Simulation summary

tetragonal CuI2O2Sr2 [I4/mmm, #139], isolated sheet, 3 monolayers by PBE+D3(BJ) -> E_vac − EF 6.01 eV
Li3BS3 [Pnma], Be substituting for B, 1 in 4 by PBEsol -> substitutional energy 0.66 eV